TiRhCuGa (space group F-43m, no. 216) by HSE06 -> formation energy -0.6 eV/atom
Ru4NiRh3P4 (space group P-43m) by r2SCAN+rVV10 -> formation energy -0.6 eV/atom
In3Al2SbAs4 (space group R3m, no. 160) by PBEsol -> formation energy -0.2 eV/atom
TaNbPd2 (space group P4mm, no. 99) by HSE06 -> formation energy -0.5 eV/atom
ScAuZnAl (space group F-43m, no. 216) by LDA -> formation energy -0.6 eV/atom
Nb5Cu (space group Cmmm, no. 65) by HSE06 -> formation energy 0.1 eV/atom
Sr2SnPbO6 (space group Cm, no. 8) by vdW-DF -> formation energy -2.1 eV/atom
BaCaLa2Rh (space group P4/mmm) by HSE06 (remark: doubtful: it includes the strain energy of another functional's geometry) -> formation energy -0.4 eV/atom
BaSrC4 (space group P-1, no. 2) by PET-OMat-S (machine-learned potential) -> formation energy 0.0 eV/atom
Cd2InSbO6 (space group R3, no. 146) by r²SCAN -> formation energy -1.6 eV/atom
Cd5S2SeTe2 (space group C2/m, no. 12) by PBEsol -> formation energy -0.4 eV/atom
Mo3C2 (space group C2/m, no. 12) by PET-MAD-S 1.6 (machine-learned potential) -> formation energy -0.1 eV/atom; vs lab value: Mo3C2 (phase not stated): formation enthalpy -64 kJ/mol
NbWS3Se (space group P3m1) by HSE06+D3(BJ) -> formation energy -1.0 eV/atom
Hf2NiGa3 (space group R-3m, no. 166) by r²SCAN -> formation energy -0.5 eV/atom
Sr2LaFeRu2O9 (space group P-3m1, no. 164) by vdW-DF-C09 (remark: doubtful: it includes the strain energy of another functional's geometry) -> formation energy -2.4 eV/atom
LaLuO3 (space group P-6m2, no. 187) by LDA (remark: doubtful: it includes the strain energy of another functional's geometry) -> formation energy -3.5 eV/atom
Hf2Zr3NbN6 (space group P-62m, no. 189) by SevenNet-l3i5 (machine-learned potential) -> formation energy -1.6 eV/atom
Zn2SiO4 phase II by PBEsol -> formation energy -2.1 eV/atom; vs lab value: Zn2SiO4 (R-3): formation enthalpy -1636.7 kJ/mol (298 K)
CoNiAu2Sn8 (space group I4/mmm, no. 139) by r2SCAN+rVV10 -> formation energy 0.0 eV/atom
In2GaAlSb4 (space group Pmm2, no. 25) by r²SCAN -> formation energy -0.2 eV/atom
Ta2WVC2 (space group Pm, no. 6) by HSE06 (remark: doubtful: it includes the strain energy of another functional's geometry) -> formation energy -0.6 eV/atom
WV2C3 (space group Amm2, no. 38) by r2SCAN+rVV10 (remark: doubtful: it includes the strain energy of another functional's geometry) -> formation energy -0.2 eV/atom
ZrTi2PtO (space group I4/mcm, no. 140) by SevenNet-l3i5 (machine-learned potential) -> formation energy -1.4 eV/atom
IrPt2Al3 (space group Cmmm, no. 65) by PBEsol -> formation energy -0.9 eV/atom
Cu3GaS4 (space group I-42m, no. 121) by PBEsol -> formation energy -0.4 eV/atom
BaZn2Al (space group R-3m, no. 166) by PET-MAD-S 1.6 (machine-learned potential) -> formation energy -0.3 eV/atom
Cd2Be3STe4 (space group R3m, no. 160) by PBEsol -> formation energy -0.4 eV/atom
Fr3CsPt2H4 (space group Amm2, no. 38) by HSE06 -> formation energy -0.3 eV/atom
Ti4SSe7 (space group P3m1, no. 156) by SOGGA11 (remark: doubtful: it includes the strain energy of another functional's geometry) -> formation energy -1.1 eV/atom
CaCu2Zn2 (space group I4/mmm, no. 139) by r²SCAN -> formation energy -0.2 eV/atom
antiperovskite Mg3NAs by LDA -> formation energy -0.9 eV/atom
LaY4Ta2O12 (space group Cm, no. 8) by WC (remark: doubtful: it includes the strain energy of another functional's geometry) -> formation energy -3.5 eV/atom